compound & space group & case & theory & remark & result \\
\hline
decomposition of AlCl$_2$* to AlCl* + Cl* over Al/Co-terminated CoAl(110) in the presence of preadsorbed atomic phosphorus (5.5 atoms/nm²) & - & surface cell area 0.91 nm² & optB88-vdW//rev-vdW-DF2 & the same calculation in rev-vdW-DF2 missed its lab check on clean surfaces' barriers; the saddle has no imaginary mode on a rigid slab; the surface itself rearranges & reverse activation barrier from the separately adsorbed products 0.16 eV; change in transition-state energy from the clean surface, with both energies relative to the gas 0.81 eV \\
monoclinic ZrO2 & P21/c & Sc on Zr's site next to Y on Zr's site, charge -1, spin 1/2, about C1 symmetry, nucleus: Y with 7 O at 2.16 to 2.36 Å, part of the defect, 2.36 Å from the atom with the most spin & DD-PBE0 on HSE06 geometries & this charge is never the stable one; the isotropic part lacks core polarization & A$_{iso}$(⁸⁹Y) 3.45 MHz; anisotropic ⁸⁹Y hyperfine parameter b (A∥ = a + 2b) 0.13 MHz \\
wurtzite GaN & - & Li–P defect pair ($\mathrm{Li_{Ga}}$–$\mathrm{P_{N}}$), charge +1, spin 1/2, about C1 symmetry, nucleus: Ga with 4 N at 1.93 to 1.99 Å, 3.01 Å from the atom with the most spin & r2SCAN on HSE06 geometries & this charge is never the stable one; rough, as it's sensitive to the k-mesh; the isotropic part lacks core polarization; in a test radical the isotropic part was over 25% off the all-electron value & ⁶⁹Ga isotropic hyperfine coupling 23.7 MHz; Ga-69 dipolar hyperfine constant A$_{dip}$ (A∥ = A$_{iso}$ + 2A_dip) 2.02 MHz \\
corundum (Al$_2$O$_3$) & - & Mg–vacancy defect pair ($\mathrm{Mg_{Al}}$–$\mathrm{V_{O}}$), total magnetic moment 1 μB for q = 0 and 0 μB for q = -1 & HISS & - & mass-weighted displacement ΔQ between charge states 0 and -1 1.78 amu^½ Å; largest single-atom relaxation between charge states 0 and -1 0.23 angstrom \\
amorphous SiO$_2$ surface with 4.1 fluorine atoms per square nanometer & - & etch step (*O)2SiF2 + ClF3(g) → (*O)SiF3 + *OClF2 (ClF3 breaking the Si-O back bond), at the Si atom initially bonded to two F (1.56, 1.58 Å) and two O (1.60, 1.61 Å), 1.61 Å bond cleaved, 1.45 nm² surface cell & HSE06-D3(BJ)//r2SCAN+rVV10 & not checked against measurements; one patch of a glass that a learned potential made; one site of one small amorphous model; the surface is metastable, as it has a lower form & initial-state adsorption energy E$_{ad}$ (negative for binding) -0.37 eV; E$_{rxn}$ (product minus isolated reactants) -0.11 eV \\
gas-phase dissociation Zr(OMe)3(OSiMe3) → Zr(OMe)3 + OSiMe3 & - & - & B2GP-PLYP-D3(BJ)//ωB97X-D3(BJ) & not checked against measurements & BDE(0 K) 5.82 eV \\
a-Si$_3$N$_4$ whose surface holds 4.3 F and 4.3 NH per nm² & - & surface Si atom (bonded to 3 N, and to O of the adsorbate; 3.8 Å below the adsorbate-free surface's top heavy atom; one of 2 alike) beside adsorbed atomic O, adsorbate coverage of 0.86 per nm² & PBEsol ΔSCF on r2SCAN+rVV10 geometries & its lab check passed, but had no case like this; one small patch, and a learned potential made the glass; the surface is metastable, as it has a lower form; a bond of the surface opens & binding energy E$_b$ of the silicon 2p3/2 level with respect to the vacuum level of the surface without adsorbates (calibrated to one measured line) 106.70 eV; Si 2p3/2 binding energy shift relative to the substrate peak -0.16 eV \\
Ni2Al3 & P-3m1 & B trapped at a vacancy of Ni & RPBE on rescaled r2SCAN geometries & not checked against measurements; the lowest interstitial has a host atom off its site, which may take a high barrier to reach; in the undisturbed crystal it would dissolve less, bind to vacancies more strongly and perhaps move faster & log₁₀ c$_v$ for 50% B trapping at 100 °C (c$_v$ in vacancies per host atom) -15.4; log₁₀ c$_v$ for 50% B trapping at 400 °C (c$_v$ in vacancies per host atom) -8.4; log₁₀ c$_v$ for 50% B trapping at 800 °C (c$_v$ in vacancies per host atom) -5.1 \\
the reaction CH3CH(CH3)OH* → CH3CH(CH3)O* + H* on Mo(110) precovered with 5.3 Br per nm² & - & 1.12 nm² cell & RPBE//rev-vdW-DF2 & any barrier to entering the layer is left out & transition-state energy relative to the gas-phase reactant 0.81 eV \\
diamond-cubic Ge & - & C–H defect pair ($\mathrm{C_{Ge}}$–$\mathrm{H_{i}}$), at the measured lattice, charge 0, spin 1/2, about C3v symmetry, nucleus: Ge with 1 H at 2.17 Å and 3 Ge at 2.41 to 2.42 Å, with the most spin & HSE06 hybrid DFT & - & spin density integrated over the atom's Voronoi cell 0.444 electrons; atomic s spin population ρ$_s$ (PAW sphere) 0.026 electrons; PAW-sphere p spin population of the atom 0.267 electrons; d-orbital spin population in the atom's PAW sphere -0.001 electrons \\
NNb & P-6m2 & vacancy-assisted Ta migration, substitutional on the Nb site, paired with V_Nb & optB86b-vdW on r2SCAN geometries & not checked against measurements; activation energies built on it missed their lab check & migration energy along [001] 3.14 eV; upper-bound activation energy for migration in three dimensions 3.39 eV; peak energy of the highest impurity–vacancy exchange step, measured from the most strongly bound impurity–vacancy pair 2.09 eV \\
a single Nb adatom at a close-packed step of W(110) & - & - & transition-state theory on PBEsol with r2SCAN+rVV10's prefactor & the same calculation in r2SCAN+rVV10 missed its lab check on barriers & terrace site-to-site jump frequency per path at 25 °C 4.1 s⁻¹; terrace site-to-site jump frequency per path at 100 °C 890 s⁻¹; terrace site-to-site jump frequency per path at 250 °C 410000 s⁻¹; terrace site-to-site jump frequency per path at 400 °C 1.2e+07 s⁻¹ \\
aqueous cleavage of the Si-O bond of Si(OH)3-OPO(OH)2 (a cluster model of phosphosilicate glass) by HO2⁻ (keeping its O-O bond) & - & 3 additional explicit water molecules, 1 M etchant, associative mechanism & LC-ωPBE-D3(BJ)/SMD//B3LYP-D4 & this method missed its lab check & overall free-energy barrier ΔG‡ (25 °C, largest climb from the reactants or any earlier minimum) 61.0 kJ/mol; log10 of the pseudo-first-order Eyring rate constant per bond in s⁻¹ at 25 °C and 1 mol/L etchant 2.1 \\
c-BN & - & O–vacancy defect pair ($\mathrm{O_{N}}$–$\mathrm{V_{B}}$), charge 0, spin 1, about C3v symmetry, nucleus: O with 3 B at 1.53 Å, part of the defect, 2.8 Å from the atom with the most spin & PBEsol on HSE06 geometries & - & ¹⁷O isotropic hyperfine coupling constant 2.17 MHz; A$_{dip}$(¹⁷O) (A∥ = A$_{iso}$ + 2A_dip) 0.07 MHz; oxygen-17 quadrupole coupling constant (QCC) 7.99 MHz; spin density integrated over the atom's Voronoi cell 0.006 electrons \\
interstitial Ni in amorphous ZrSiO$_4$ & - & charge state 0, averaged over cells & r2SCAN+rVV10 on r2SCAN geometries & not checked against measurements; a learned potential made the glass & migration energy barrier to a distance of 10 Å, referenced to the lowest site 1.86 eV \\
the reaction SiICH3* → SiCH3* + I* on Si-terminated ZrSi2(021) (axes c < a < b) & - & - & r2SCAN+rVV10//rev-vdW-DF2 & the same calculation in rev-vdW-DF2 missed its lab check & forward barrier E$_a$,fwd, referenced to the adsorbed reactant 0.16 eV \\
polar orthorhombic HfO$_2$ & Pca2$_1$ & Mg–Si defect pair ($\mathrm{Mg_{Hf}}$–$\mathrm{Si_{Hf}}$), charge -3, spin 1/2, about C1 symmetry, nucleus: O with 3 Hf at 2.04 to 2.14 Å, 2.82 Å from the atom with the most spin & HSE06 hybrid DFT & the electron may be partly the host's own & PAW-sphere p spin population of the atom 0.013 electrons \\
interstitial N at the coincidence interface of tetragonal MoSi2(110) with β-Si3N4(0001) & - & 0.53 nm² of interface per solute atom, surface cell ratio 3:1, relative rotation 29.9°, residual Si$_3$N$_4$ strain 3.1% / 2.8% & r2SCAN meta-GGA & not checked against measurements; an idealized interface, with no sites tried inside the Si3N4 & lowest segregation energy relative to an interstitial site in bulk MoSi$_2$ (negative = favored) -4.54 eV \\
quartz-type GeO$_2$ & - & interstitial Pd atom ($\mathrm{Pd_{i}}$), most stable configuration on the diffusion path & r2SCAN meta-GGA & a rival form or path lies close; not checked against measurements & minimum principal component of the elastic dipole tensor, charge state +2, Fermi level at the valence band maximum (positive for expansion) -1.7 eV; middle eigenvalue of the elastic dipole tensor, charge state +2, E$_F$ at the valence band maximum (positive for lattice expansion) 1.6 eV; P$_1$ in the +2 charge state for E$_F$ = E$_v$ (elastic dipole principal values ordered P$_1$ ≥ P$_2$ ≥ P$_3$, positive for dilatation of the crystal) 5.6 eV \\
HfO$_4$Zr & Pc & Al–N defect pair ($\mathrm{Al_{Zr}}$–$\mathrm{N_{O}}$), polar orthorhombic phase, Hf and Zr in alternate (001) planes, charge +1, spin 1/2, on the O site with 1 Hf and 2 Zr at a mean 2.11 Å, about C1 symmetry, nucleus: O with 2 Hf at 2.03 to 2.13 Å and 1 Zr at 2.11 Å, 2.61 Å from the atom with the most spin & r2SCAN on HSE06 geometries & - & oxygen-17 quadrupole coupling constant (QCC) 1.52 MHz; spin density integrated over the atom's Voronoi cell 0.031 electrons \\
bare (010) face of beta-Ga$_2$O$_3$ & - & surface Ga atom (bonded to 5 O; 1.7 Å below the adsorbate-free surface's top heavy atom) beside reacted AlMe3 (split into C2H6Al (on Ga and O) and CH3 (on Ga)), adsorbate coverage of 0.73 per nm² & HSE06 ΔSCF on r2SCAN+rVV10 geometries & its lab check passed, but had no case like this; the surface is metastable, as it has a lower form; other products may be lower & Ga 2p3/2 binding energy shift relative to the substrate peak 0.47 eV \\
amorphous In-Ga-Zn oxide (In:Ga:Zn = 1:3:2) & - & Zn atom (bonded to 4 O; 3.23 Å from the defect) at interstitial H (charge -1; as a hydroxyl; nearest metals Zn at 2.6 Å, Zn at 2.7 Å, Ga at 2.7 Å, In at 2.8 Å and Ga at 2.9 Å) & HSE06 on r2SCAN geometries & such values missed their lab check; a learned potential made the glass; metals trap two of the electrons, and in HSE06 such forms are almost never as stable as charge +1 & ⁶⁷Zn C_Q 13.7 MHz \\
the reaction Ir(C2H4)2(acac)* → Ir(CH3C(O)CC(CH3)O)(C2H4)2* + H* on Ir(111) precovered with 5.6 CO per nm² & - & 1.61 nm² cell, acac: acetylacetonate & RPBE//rev-vdW-DF2 & the barrier may be too high, as the path starts above the reactants' lowest state & transition-state energy relative to the gas-phase reactant 3.51 eV \\
H⁺ release from aqueous [Hg(NO$_3$)(H$_2$O)$_5$]⁺ yielding dissolved [Hg(NO$_3$)(OH)(H$_2$O)$_2$] plus 2 H$_2$O & - & ligand, in any protonation state: nitrate & PBE0-D3(BJ)/SMD//B3LYP-D4 with no outer waters and a literature proton hydration energy & the same calculation in ωB97M-V/SMD missed its lab check; the method's mean absolute error on like measurements is 4.1 log units & acid ionization constant (pK_a) at 25 °C -1.7 \\
HfF$_4$(-111) facet & - & reaction Hf* + 4 F* + Al(CH3)3(g) → Hf vacancy + HfF3(CH3)(g) + AlF(CH3)2(g) at a top Hf atom (originally bonded to 6 F), 1.78 nm² surface cell & r2SCAN+rVV10 & this method missed its lab check on which materials etch & overall reaction energy, normalised to the number of atoms removed 3.07 eV \\
GaSb & F-43m & (111)[11-2] shear at a constant hydrostatic pressure of 8 GPa, other stress components relaxed, stress and strain relative to the hydrostatic state & r2SCAN meta-GGA & - & ΔV/V$_0$ at shear strain γ = 1.4% 0.0 %; ΔV/V$_0$ at shear strain γ = 3.5% 0.0 %; ΔV/V$_0$ at shear strain γ = 7% -0.1 %; ΔV/V$_0$ at shear strain γ = 10.5% -0.2 %; ΔV/V$_0$ at shear strain γ = 14% -0.5 %; ΔV/V$_0$ at shear strain γ = 17.5% -0.8 % \\
cubic BAs & F-43m & vacancy on B's site, charge -3 & r2SCAN + T-matrix & not checked against measurements; a lower structure may have been missed; this charge state may not be the stable one & lowest resonance frequency in phonon scattering from the phase shifts, including broad resonances 5.0 THz \\
an O vacancy near the interface of amorphous La2O3 on amorphous SiO2 & - & 1.5 Å into the amorphous La2O3 from interface 2, at a site bonded to 4 La & HSE06 hybrid DFT & one site in one model; a lower electronic state wasn't relaxed; a nearby site is lower; a lower state of another sort isn't counted; not converged with the cell's size; this method missed its lab check & defect level (+1/0) above E$_V$ of a-La$_2$O$_3$ 3.63 eV; E$_C$ − E$_t$ (+1/0, a-La$_2$O$_3$) 1.10 eV; defect level (+1/0) above E$_V$ of a-SiO$_2$ 5.77 eV; E$_C$ − E$_t$ (+1/0, a-SiO$_2$) 1.71 eV \\
Ti-doped α-Ga$_2$O$_3$ (space group R-3c), 1.56% Ti on the Ga sublattice, 6.5×10²⁰ cm⁻³ & - & q = 0 dopants in a periodic supercell, undoped-host r2SCAN lattice parameters, 1 site symmetry, scalar-relativistic & r2SCAN meta-GGA & the same calculation in HSE06 missed its lab check; another form is close in energy, and other methods may prefer it; dopant states pin the Fermi level, so the carrier count is an estimate & m*$_e$,opt of the undoped host in the RBA at matched carrier density 0.277 m_0; bare plasma frequency ω$_p$ of the pristine host under rigid-band n-type doping to the same carrier density 0.622 eV \\
gas-phase ligand exchange ScCp2Cl + Al(CH3)3 → Sc(CH3)CpCl + Al(CH3)2Cp & - & - & collision-limit rate theory on r2SCAN-D4//ωB97X-D3(BJ) & not checked against measurements; no saddle was found, and the real rate may be far lower & upper-bound log₁₀[k$_∞$(100 °C)/(cm³ molec⁻¹ s⁻¹)] -28.6; upper-bound log₁₀[k$_∞$(200 °C)/(cm³ molec⁻¹ s⁻¹)] -24.3; upper-bound log₁₀[k$_∞$(300 °C)/(cm³ molec⁻¹ s⁻¹)] -21.5; upper-bound log₁₀[k$_∞$(400 °C)/(cm³ molec⁻¹ s⁻¹)] -19.5 \\
gaseous CH2SiH3 & - & name: silylmethyl radical & binary-encounter-Bethe (BEB) theory on G0W0 levels//ωB97X-D3(BJ) & this method missed its lab check & total electron-impact ionization cross section at the peak 7.44 Å² \\
the reaction Pt(CH3)2(cod)(g) + (CH3)3CNH2(g) → Pt(s) + CH3C(CH2)NH2(g) + 11/2 C2H4(g) & - & cod: 1,5-cyclooctadiene & rev-vdW-DF2 & this method missed its lab check, putting depositions too far uphill & electronic energy change of the reaction, ΔE 3.68 eV; reaction free energy at 200 °C with each gas at 1 bar -0.45 eV; reaction free energy at 300 °C with each gas at 1 bar -1.22 eV; reaction free energy at 400 °C with each gas at 1 bar -1.99 eV \\